amorphous oxide of Ga and Zn in the atomic ratio 1:5, Zn atom (bonded to 5 O; 2.78 Å from the defect) at interstitial H (charge +1; as a hydroxyl; nearest metals Zn at 2.4 Å, Zn at 2.5 Å, Zn at 2.6 Å, Zn at 2.8 Å and Zn at 2.8 Å) by LAK on r²SCAN geometries (remark: such values missed their lab check; a learned potential made the glass) -> quadrupole coupling C_Q of ⁶⁷Zn -26.5 MHz
amorphous indium gallium zinc oxide with an atomic ratio of In:Ga:Zn = 2:1:3, Zn atom (bonded to 5 O; 3.40 Å from the defect) at an O vacancy (charge 0; the missing O was bonded to 1 In and 2 Zn; nearest metals Zn at 1.2 Å, In at 1.8 Å, Zn at 2.5 Å, Zn at 3.3 Å and Zn at 3.3 Å) by HSE06 on r²SCAN geometries (remark: such values missed their lab check; a learned potential made the glass) -> quadrupole coupling C_Q of ⁶⁷Zn -6.4 MHz
amorphous oxide of In and Zn in the atomic ratio 1:2, Zn atom (bonded to 4 O; to 5 O without the defect; 3.76 Å from the defect) at an O vacancy with one H 2.9 Å away (charge -1; as H on metal; the missing O was bonded to 4 Zn; the metals nearest to the vacant site are Zn at 1.5 Å, Zn at 1.6 Å, Zn at 1.8 Å, Zn at 2.3 Å and Zn at 3.2 Å) by r²SCAN (remark: such values missed their lab check; a learned potential made the glass; it may ionize in a larger cell; metals trap two of the electrons, and in HSE06 such forms are almost never as stable as charge +1) -> quadrupole coupling C_Q of ⁶⁷Zn -13.1 MHz, field-gradient asymmetry η 0.46
amorphous In-Zn oxide (In:Zn = 2:1), Zn atom (bonded to 5 O; to 4 O without the defect; 2.52 Å from the defect) at interstitial H (charge +1; as a hydroxyl; nearest metals Zn at 2.4 Å, In at 2.5 Å, Zn at 2.5 Å, In at 2.9 Å and Zn at 3.1 Å) by HSE06 on r²SCAN geometries (remark: such values missed their lab check; a learned potential made the glass) -> quadrupole coupling C_Q of ⁶⁷Zn -27.2 MHz